α-cristobalite SiO<sub>2</sub>(101) surface with 4.9 single silanol groups per nm², surface O atom (bonded to H and Si, and to Mo of the adsorbate; donating an H bond to O; 0.3 Å below the adsorbate-free surface's top heavy atom) beside intact adsorbed MoOCl4, adsorbate coverage of 0.61 per nm² | PBEsol ΔSCF on r2SCAN+rVV10 geometries (remark: its lab check passed, but had no case like this) | core-level O 1s binding energy (from the vacuum level of the adsorbate-free surface, calibrated to one measured line) 538.60 eV | core-level O 1s binding-energy shift (relative to the substrate's own line) 0.66 eV
hydroxylated α-Al2O3(0001), with 15.3 bridging OH per nm², surface O atom (bonded to 2 H and 2 Al; donating an H bond to I, donating 2 H bonds to O; level with the adsorbate-free surface's top heavy atom) beside reacted HI (split into I (with no bond to the surface) and H (on O)), coverage 0.73 per nm² | r2SCAN ΔSCF on r2SCAN+rVV10 geometries (remark: its lab check passed, but had no case like this; other products may be lower) | core-level O 1s binding energy (from the vacuum level of the adsorbate-free surface, calibrated to one measured line) 537.52 eV | core-level O 1s binding-energy shift (relative to the substrate's own line) 3.28 eV | initial-state part of the O 1s shift (relative to the substrate's own line) 2.71 eV | final-state (screening) part of the O 1s shift (relative to the substrate's own line) 0.57 eV
Si(100)-(2×1), with one OH and one H on each dimer, and every OH on the same side of the row, O atom (in CO2; bonded to C, and to Si of the surface) of reacted CO2 (inserted into a surface Si-Si bond), coverage 0.85 per nm² | r2SCAN ΔSCF on r2SCAN+rVV10 geometries (remark: other products may be lower) | core-level O 1s binding energy (from the vacuum level of the adsorbate-free surface, calibrated to one measured line) 536.61 eV
(2×2)-O_hcp/Ru(0001) at θ_O = 0.25, surface O atom (bonded to 3 Ru, and to Si of the adsorbate; 0.2 Å above the adsorbate-free surface's top heavy atom) beside reacted SiHMe3 (split into C3H9Si (on O) and H (on Ru)), adsorbate coverage of 0.99 per nm² | RPBE ΔSCF on r2SCAN+rVV10 geometries (remark: its lab check passed, but had no case like this; other products may be lower) | core-level O 1s binding energy (from the Fermi level, calibrated to one measured line) 531.24 eV